First-principles data

Calculations on CaAg2Sn2 in Fmmm, no. 69 with r²SCAN yield a volume per atom of 24.5 Å3/atom.

Calculations on NbMo4PtAl2 in Pm with HSE yield a calculated band gap of 0.00 eV.

Calculations on a (010)-oriented slab of HCdOF (thickness ≈ 11 Å, indices referred to the ordered cell) with N12-SX yield a calculated band gap of 3.94 eV.

With rVV10, we obtain for vanadium-site indium in 1T-VSe2 (substituted fraction x = 1/9) a DOS near EF (about ±0.4 eV) of 0.715 states/eV per atom and a spin polarisation in the vicinity of the Fermi level of 4.86 %.

With r²SCAN, we obtain for palladium-site zinc in SrRhPdP2 in I-4m2, no. 119 (substituted fraction x = 1/5) a DOS near EF (about ±0.4 eV) of 0.539 states/eV per atom.

With r²SCAN, we obtain for cobalt-site nickel in V2Mn3CoSi2 in R3m, no. 160 (substituted fraction x = 1/4) a lattice parameter a of 3.961 Å, a unit-cell parameter c of 19.39 Å, an average distance from the dopant site to its 8 nearest neighbors of 2.456 Å and a relative change in volume per atom of 0.212 %.

With rVV10+U, we obtain for a 2D sheet of ilmenite-type SnTiO3 (2 monolayers) an electron affinity χ of 3.19 eV.

Calculations on a (110)-oriented PtAg surface in P4/nmm, no. 129 (3.9 Å slab) with r2SCAN+SOC yield a WF of 5.04 eV.

With BLYP, we obtain for a neutral zinc vacancy defect in CrCo2Zn2 in I4/mmm, no. 139 (25-atom supercell) a DOS near EF (about ±0.4 eV) of 0.852 states/eV per atom.

With HSE, we obtain for Y2Co5Ni5 in Pmmm (remark: doubtful: the cells may be in different spin or electronic states, so their differences needn't come from the stated change) a DOS near EF (about ±0.4 eV) of 0.297 states/eV per atom, a spin polarisation in the vicinity of the Fermi level of 8.09 % and a maximum local spin moment of 2.200 Bohr magnetons.

With LDA, we obtain for a (010)-oriented Ti3C2O surface in C2/m, no. 12 (9.1 Å slab) (remark: doubtful: it includes the strain energy of another functional's geometry) a surface energy of 2.95 J/m².

With HSE, we obtain for a (11-20)-oriented Ag6Al surface in R-3, no. 148 (7.6 Å slab) a calculated band gap of 0.00 eV.

With GGA-PBEsol, we obtain for a neutral aluminum-on-arsenic antisite defect in ordered In0.5Al0.5P0.5As0.5 in P-4m2, no. 115 (supercell size: 32 atoms, reference: pure elements) an E_f of 2.80 eV.

With r²SCAN, we obtain for Ag4Al5 in C2/m, no. 12 a lattice parameter a of 9.136 Å, a lattice parameter b of 3.078 Å and a unit-cell parameter c of 11.26 Å.

With r²SCAN, we obtain for a neutral In-on-Hf antisite (13-fold site) in Hf6PdIn2 in P-62m (27-atom cell) an avg. 1NN radial relaxation around the defect (+ outward, − inward) of 0.025 Å and a maximum host-atom displacement Δr_max of 0.125 Å.

Calculations on the (11-20) surface of TbPtP in P-6m2 (4.1 Å film) with PBEsol+SOC yield a calculated band gap of 0.00 eV.